First-principles data

crystal	system	functional	remark	molecular ΔE_ads (negative for binding) [eV]
α-cristobalite SiO2(101) surface with 4.9 NH2 groups per nm²	aniline adsorbed, simulation cell cross-section 1.63 nm²	r2SCAN+rVV10	not checked against measurements; the slab has a lower form; the surface is metastable, as it has a lower form	-0.74
bare tungsten(110)	MoOF4 adsorbed on a full inhibitor layer of acetic acid (bound by AcOH → C2H3O2* + ½ H2; 7.4 per nm²), simulation cell cross-section 1.48 nm²	r2SCAN+rVV10	not checked against measurements; the adsorbed precursor is ionized, so this holds only at about one per cell	-1.50
bare ruthenium(0001)	tricarbonyl(trimethylenemethane)ruthenium adsorbed on a full inhibitor layer of ethanol (bound by EtOH → C2H5O* + ½ H2; 5.7 per nm²), less one molecule per cell,, simulation cell cross-section 1.57 nm²	optB88-vdW//r2SCAN+rVV10	not checked against measurements; it binds more strongly between the inhibitors	-0.53
amorphous Si3N4 with 4.3 NH2 and 4.3 NH per nm²	tris(dimethylamino)silane adsorbed, 1.16 nm² cell	HSE06-D3(BJ)//r2SCAN+rVV10	not checked against measurements; one patch of a glass that a learned potential made; the reference surface relaxed to a lower form; the slab has a lower form	-0.93